Simulation summary

Calculations on adsorbed AlH<sub>2</sub>Cl on Al/Sc-terminated Al<sub>3</sub>Sc(111) with rev-vdW-DF2 (remark: some starts fell apart, so it may be short-lived) yield a shortest bond from adsorbate Al to surface Al of 2.66 Å, a shortest bond from adsorbate Al to surface Sc of 2.81 Å, a shortest bond from adsorbate H to surface Al of 1.81 Å, a shortest bond from adsorbate H to surface Sc of 2.05 Å, a Al-Cl bond length within the adsorbate of 2.12 Å and a longest Al-H bond length within the adsorbate of 1.74 Å.
With rev-vdW-DF2, we obtain for AlClF adsorbed on Al-terminated RuAl(100) a shortest bond from adsorbate Al to surface Al of 2.70 Å, a shortest bond from adsorbate Cl to surface Al of 2.41 Å, a shortest bond from adsorbate F to surface Al of 1.86 Å, a Al-Cl bond length within the adsorbate of 2.40 Å and a Al-F bond length within the adsorbate of 1.87 Å.
With rev-vdW-DF2, we obtain for Al(CH3)3 adsorbed on Al-terminated θ-CuAl2(001) precovered with 1.6 dmap per nm² (1.83 nm² cell, dmap: 1-dimethylamino-2-propoxide) a shortest bond from adsorbate Al to surface Al of 2.83 Å and a longest Al-C bond length within the adsorbate of 2.02 Å.
With rev-vdW-DF2, we obtain for AlH2Cp adsorbed on Al-terminated Al3Ti(110) a shortest bond from adsorbate Al to surface Al of 2.62 Å, a shortest bond from adsorbate Al to surface Ti of 2.64 Å, a shortest bond from adsorbate H to surface Al of 1.76 Å, a Al-C bond length within the adsorbate of 2.13 Å, a longest C-C bond length within the adsorbate of 1.44 Å and a Al-H bond length within the adsorbate of 1.80 Å.